With DFT-LDA, we obtain for tetragonal ZnSnO2 (No. 99) a volume of 16.1 A^3/atom. In the lab, Sr (α (A1), Fm-3m) shows a Young's modulus of 15.7 GPa (298 K). In the lab, Sr (α (fcc), Fm-3m) shows a shear modulus of 6.2 GPa. Calculations on bcc Sr with revPBE yield a density of states within about 0.2 eV of the Fermi energy of 1.477 states/eV per atom, a Fermi-surface average of v_F of 2.709 10⁵ m/s, a G_H of 4.60 GPa, a modulus of elasticity (Hill average) of 12.04 GPa, an elastic tensor component C11 of 11.51 GPa and an elastic tensor component C12 of 10.03 GPa. With PW91, we obtain for tetragonal SnTaSr2O6 (No. 123) (remark: doubtful: it includes the strain energy of another functional's geometry) a formation energy per atom of -2.61 eV per atom. With MACE-MPA-0 (machine-learned potential), we obtain for tetragonal InCdLa6C2 (No. 123) ((110) in-plane biaxial strain of +2.4%) a volume of 28.6 A^3/atom. With DFT (r2SCAN), we obtain for tetragonal CoRbCs2F5 (No. 127) a magnetic moment per atom of 0.33 μB per atom. With PET-OMat-S (machine-learned potential), we obtain for trigonal Sn2GeS3 (No. 164) a bulk modulus B_0 of 56 GPa. Calculations on cubic SnNi2Mo (No. 225) with DFT-LDA yield a magnetic moment per atom of 0.13 μB per atom. With DFT (r2SCAN), we obtain for a sheet of CaCl2 (strained +1.2% along both in-plane axes) an average nearest-neighbour interatomic distance of 2.764 Å, a vertical distance between the top and bottom atoms of 2.764 Å, a minimum first-shell coordination distance d_min of Ca of 2.764 Å and a maximum first-shell Ca–neighbour separation r_max of 2.764 Å. With LDA+U, we obtain for tetragonal Zr2CaSrO6 (No. 123) a calculated band gap of 3.11 eV. With DFT (PBEsol), we obtain for trigonal TaSi4C5 (No. 156) (remark: doubtful: it includes the strain energy of another functional's geometry) a formation energy per atom of -0.08 eV per atom. Calculations on cubic InNa3F6 (No. 225) (at 10 GPa) with DFT (PBEsol) yield a volume of 13.0 A^3/atom. Calculations on rhombohedral Al6Ni (No. 166) ((0001) in-plane biaxial strain of -1.2%) with EAM (force field) yield a volume of 15.0 A^3/atom.